First-principles data

α-alumina (R-3c), Si incorporated on the Al sublattice paired with La incorporated on the Al sublattice, charge 0, spin 1/2, about C1 symmetry, nucleus: O with 1 Si at 1.72 Å and 3 Al at 1.92 to 2.09 Å, 1.72 Å from the atom with the most spin
functional: HSE06
remark: this charge is never the stable one
¹⁷O principal hyperfine coupling constant (smallest in magnitude): -58.0 MHz
principal component of A(¹⁷O) with the second-largest magnitude: -58.6 MHz
largest-magnitude principal value of the ¹⁷O hyperfine tensor: -78.4 MHz
core-polarisation term of the isotropic ¹⁷O HFCC: 3.89 MHz

vacuum-separated HfO2 (110) slab containing 8 cation layers and constructed from the monoclinic structure (space group P21/c), 3 × (O → NH) per face per cell, cell area 38 Å²
functional: r2SCAN+rVV10
remark: not checked against measurements
surface stress f_xx (x along the 5.25 Å cell edge, tensile > 0): -2.25 N/m
surface stress σ_s perpendicular to the 5.25 Å cell vector (negative if compressive): 1.19 N/m
unsigned shear surface stress along the cell's 5.25 Å side: 0.14 N/m

H2 on Al/Co-terminated CoAl(110) with 3.3 preadsorbed N(CH3)2 per nm², 0.91 nm² of surface per periodic cell
functional: RPBE//rev-vdW-DF2
remark: the same calculation in rev-vdW-DF2 missed its lab check on clean surfaces
surface binding energy of the adsorbate, E_b (negative if bound): 0.01 eV

free-standing (010) slab of polar orthorhombic (Pca21) HfO2 with 6 cation layers, Ps ∥ c, clean 2×1 surface supercell, 2 Al_Hf and 1 V_O per 53 Å² cell, placed in the central layers
functional: one-shot HSE06 on r2SCAN+rVV10 orbitals and geometries
remark: not checked against measurements; the doped film is only metastable
energy of solution with corundum consumed and monoclinic HfO2 released: 0.594 eV per Al

iridium (Ir) (Fm-3m), (111) cleavage through a layer of interstitial He, 3.91 He atoms/nm² (1 per 4 primitive in-plane cells), charge-neutral supercell, cleavage plane between atomic layers 2.22 Å apart, He in the crystal prior to cleavage
functional: r2SCAN
q_Bader(He): -0.09 e
minimum He-Ir distance: 1.757 Å
out-of-plane expansion at the sheet: 0.30 Å

anatase TiO2 (I41/amd), vacancy of Ti, net spin 1 μB at charge -1 and 0 μB at charge -2, in a metastable form at charge -2
functional: r2SCAN
remark: one charge is never the lowest (negative U); the host also self-traps holes; from an extrapolated curve; such barriers missed their lab check, and real ones can be far lower
classical barrier for hole capture at charge state -2 (configuration-coordinate diagram): 0.02 eV

amorphous Si2N2O with 1.7 NH2, 3.4 OH and 3.4 NH per nm², Zr atom (bonded to 4 Cl, and to 2 N of the surface) of intact adsorbed ZrCl4, coverage 0.85 per nm²
functional: PBEsol ΔSCF on r2SCAN+rVV10 geometries
remark: not checked against measurements; one small patch, and a learned potential made the glass; the surface is metastable, as it has a lower form; less sure for a transition metal in a compound
XPS chemical shift of Zr 3d5/2 vs. Zr bonded to 4 Cl in ZrCl4(g): -2.00 eV

GaAlAs2 (P-4m2) with Cd on 6.25% of the Ga sites (6.8×10²⁰ cm⁻³), ordered alloy, periodic array of neutral dopants, at the undoped r2SCAN lattice, no spin-orbit coupling
functional: TASK on r2SCAN geometries
remark: not checked against measurements
VBM position above E_F in the charged, jellium-compensated undoped cell with the same hole count: 0.192 eV